H2S adsorbed on bare tetragonal SrTiO3(001) with TiO2 termination, coverage 0.83 per nm², intact by r2SCAN+rVV10 (remark: the real surface's reconstruction is left out) → net Bader charge of the adsorbate 0.08 e, adsorption-induced vacuum level shift -0.33 eV
first transition state in the aqueous cleavage of the Ge-Ge bond of GeH2(OH)-GeH3 (a cluster model of germanium) by water, 3 further explicit waters, in pure water, direct path with no adduct; at this point: Ge-O forms, Ge-Ge breaks and H transfer by B3LYP-D4/C-PCM → Ge-Ge bond distance (bond to the leaving group) 3.459 angstrom, magnitude of the imaginary wavenumber 45 cm-1, Ge-O distance (forming bond) 1.844 angstrom, angle of the bond being formed to the leaving-group bond 173 deg
clean AlN(10-10), reaction SiMe3(NMe2) → SiMe3* + NMe2* (dissociative adsorption), 0.93 nm² cell by r2SCAN+rVV10 → Bader partial charge of the reacting aluminum atom at the transition state 2.50 e, Bader partial charge of the reacting silicon atom at the transition state 2.90 e
alpha-quartz SiO2 [P3221], P on Si's site, net spin 0 μB at charge +1 and 1 μB at charge 0 by r²SCAN (remark: one charge is never the lowest (negative U); from an extrapolated curve; such barriers missed their lab check, and real ones can be far lower) → Eb,n (classical, CC diagram, q = +1 before capture) 0.51 eV, Marcus barrier height for electron trapping at the defect with charge +1 0.43 eV, Marcus activation energy for hole capture by the defect in charge state 0 0.18 eV
amorphous In-Ga-Zn oxide (In:Ga:Zn = 5:1:6), O atom (bonded to 1 In and 2 Zn; 3.20 Å from the defect) at an O vacancy holding one H (charge -1; as H on metal; the missing O was bonded to 2 In and 2 Zn; nearest metals Zn at 1.8 Å, In at 2.0 Å, Zn at 2.3 Å, In at 2.7 Å and In at 3.7 Å) by HSE06 on r2SCAN geometries (remark: such values missed their lab check; a learned potential made the glass; it may ionize in a larger cell; metals trap two of the electrons, and in HSE06 such forms are almost never as stable as charge +1) → ¹⁷O quadrupole coupling C_Q (eQV_zz/h) -4.34 MHz
elementary step *Al(CH3)3Cl + *MoOCl2 → *Al(CH3)2Cl + *MoO(CH3)Cl2 on the Mo(110) surface by rev-vdW-DF2 (remark: this method missed its lab check; a pose with a barely broken bond is lower; close to its periodic image, so may depend on the cell's size; a lower path, on which other bonds change too, may exist; only an estimate, as no saddle converged) → barrier height from the separately adsorbed reactants 0.20 eV
gas-phase dissociative ionization e⁻ + MgH(tBu) → MgH⁺ + tBu + 2 e⁻ by r2SCAN-D4//ωB97X-D3(BJ) (remark: not checked against measurements) → 0 K thermochemical threshold energy 8.77 eV
a free-standing (112) film of 8 cation layers cut from tetragonal (P42/nmc) Hf0.5Zr0.5O2, indexed on a 3.6 × 3.6 × 5.2 Å cell, Hf and Zr in alternate planes, at +3% biaxial strain, bare by HSE06 on r2SCAN+rVV10 geometries (remark: not checked against measurements; it may have no barrier to the lower form; only metastable) → surface energy per unit area (mean of both faces, relative to the equally strained crystal) 1.5 J/m2, energy relative to the unstrained bulk monoclinic (P21/c) phase 620.3 meV per cation, vacuum-level difference ΔE_vac between the two sides (absolute value) 0.00 eV
N vacancy in an m-HfO2(001) stack contacted on both sides by TaN(001) electrodes, 4.2 Å inside the electrode from interface 1, at a site bonded to 6 Ta, 7.5×10¹³ per cm² by r²SCAN (remark: one site in one model) → minimum Ta–Ta separation across the vacancy 2.84 angstrom
gaseous VO(OMe), name: methoxooxovanadium by binary-encounter-Bethe (BEB) theory on Hartree-Fock orbitals with an ωB97M-V threshold (remark: not checked against measurements; its ionization threshold is unsure; Hartree-Fock's electronic state may differ from DFT's) → peak electron-impact total ionization cross section (TICS) 9.57 Å², peak position of the electron-impact ionization cross section 87 eV
a-Mo80Al20, melt-quenched by r2SCAN on PBEsol geometries (remark: one sample is partly crystalline; not fully relaxed; a learned potential made the glass) → rough Mo-derived fraction of the atom-projected DOS at the Fermi level 99 %, rough Al-derived fraction of the atom-projected DOS at the Fermi level 1 %
the aqueous oxidation of the Ge-Si bond of Ge(OH)3-SiH3 (a cluster model of SiGe) by peracetic acid, 3 further explicit waters, etchant at 1 mol/L, multistep oxidation by LC-ωPBE-D3(BJ)/SMD//B3LYP-D4 (remark: this method missed its lab check; the change with temperature is unreliable; ωB97M-V's barriers for Ge and SiGe are far above those from measured etch rates) → log10 of the reaction rate per bond in 1/s from the Eyring equation at 80 °C with 1 M etchant -1.3
amorphous HfO2 with 6.7 OH per nm², reaction Hf(NMe2)4 → HfC8H24N4(H)* (in which the surface's O-H bond parts, with what it took from the surface in brackets; Hf(NMe2)4 = tetrakis(dimethylamido)hafnium) at a full inhibitor layer of acetylacetone (enol) (bound by Hacac + OH* → C5H7O2* + H2O; 3.3 per nm²), less one molecule per cell,, 1.19 nm² cell by optB88-vdW//r2SCAN+rVV10 (remark: not checked against measurements; one patch of a glass that a learned potential made) → energy change of reaction from isolated reactants to adsorbed products -0.97 eV
substrate-free 1L 1T-PtSe2 containing an intralayer Ti interstitial by rev-vdW-DF2 (remark: such values missed their lab check) → (+2/+1) CTL above the VBM -0.62 eV, (+2/+1) CTL below the CBM 1.92 eV, ε(+2/+1) − E_vac -6.48 eV, (+1/0) CTL above the VBM 0.15 eV, (+1/0) CTL below the CBM 1.16 eV, ε(+1/0) − E_vac -5.71 eV
Zn at the (10-13)[1-210] symmetric tilt grain boundary in hcp Ru, one solute atom per 0.67 nm² by r²SCAN (remark: not checked against measurements; the host has moments that may be an artifact) → solute segregation energy at the as-cleaved fracture surface, no redistribution to more stable sites, relative to a substitutional site in bulk Ru (negative means attraction to the surface) -1.61 eV
*CH3CH2CH2CH2 → *CH3CH2CHCH2 + *H over Rh(111) by optB88-vdW//rev-vdW-DF2 (remark: the same calculation in rev-vdW-DF2 missed its lab check) → forward activation barrier from the adsorbed reactant 0.49 eV
amorphous In-Ga-Zn oxide (In:Ga:Zn = 2:1:1), O atom (neighbours Ga at 1.83 Å (which has 4 O), Zn at 1.94 Å (4 O), In at 2.10 Å (5 O); 3.05 Å from the defect) at an O vacancy (charge +2; the missing O was bonded to 1 In, 2 Ga and 1 Zn; nearest metals Ga at 2.1 Å, Ga at 2.2 Å, In at 2.7 Å, Ga at 3.0 Å and Zn at 3.1 Å) by r2SCAN with a full core hole (remark: such values missed their lab check; a learned potential made the glass; includes a lasting rearrangement of the glass) → O K-edge XAS onset shift vs. the same atom in the defect-free structure -0.03 eV, shift in the center of gravity of the O K-edge absorption relative to the same atom without the defect 0.06 eV
sapphire (Al2O3), Rh_Al by r2SCAN with HSE06 band edges (remark: less sure for a partly filled d or f shell; an unsure finite-size correction; the host's gap may be too narrow) → (-2/-4) CTL above the VBM 7.78 eV, (-2/-4) CTL below the CBM 0.33 eV
hexagonal BN, Fe_i, with the pure elements as reservoirs by HSE (remark: a lower state may be missing; a hybrid suits this metal reservoir poorly; not checked against measurements) → energy of defect formation with the Fermi level at the gap centre 3.09 eV, thermodynamically stable charge state at EF = E_VBM + Eg/2 1 e, defect formation energy ΔHD,q (q = +2, EF = EV) -0.60 eV, defect formation energy ΔHD,q (q = +1, EF = EV) 0.33 eV, defect formation energy ΔHD,q (q = 0, EF = EV) 3.70 eV
amorphous SiO2 with a monoclinic HfO2(001) overlayer, Hf atom (bonded to 7 O at 2.05 to 2.23 Å; 6.3 Å into the monoclinic HfO2 from the interface) in a stack by HSE06 ΔSCF (remark: atoms' shifts narrowly missed their lab check; one small model of the interface; the frozen core made Hf's shifts 21% too large in test molecules) → Hf 4f photoemission peak shift on the binding-energy scale, measured from the mean position inside the monoclinic-phase HfO2 -0.09 eV
Si [Fd-3m], interstitial fluorine atom at a pure-edge Lomer dislocation, Burgers vector 1/2⟨110⟩, line along ⟨110⟩, glide plane (001), core structure: 5/7 ring, one defect per 15.4 Å of line by HSE06 on r2SCAN geometries (remark: the same calculation in r2SCAN missed its lab check; the crystal between the cell's cores is strongly sheared) → dislocation binding energy of the defect with charge +1, positive if attractive 1.19 eV, dislocation binding energy of the defect with charge -1, positive if attractive 1.40 eV
gas-phase ion-pair formation e⁻ + BMeF2 → BMeF⁺ + F⁻ + e⁻ by r2SCAN-D4//ωB97X-D3(BJ) (remark: not checked against measurements) → 0 K thermochemical threshold energy 10.98 eV
wurtzite AlN with Sc on 16.7% of the cation sites, (0001) film at 0% biaxial strain, one quasi-random Al40Sc8N48 cell, single domain by r2SCAN+rVV10 → electronic (clamped-ion) part of the piezoelectric coefficient e33 -0.49 C m⁻², e33^int 2.48 C m⁻², clamped-ion elastic constant C33 414 GPa
bare Cu(111), surface Cu atom (bonded to 9 Cu, and to Ge and I of the adsorbate; level with the adsorbate-free surface's top heavy atom) beside reacted GeI4 (split into GeI (on Cu) and 3 × I (on Cu)), coverage 1.14 per nm² by PBEsol ΔSCF on r2SCAN+rVV10 geometries (remark: its lab check passed, but had no case like this; other products may be lower) → copper 2p3/2 electron binding energy below the Fermi level after calibration against a single experimental peak 932.83 eV, Cu 2p3/2 relative binding energy (substrate line set to zero) 0.02 eV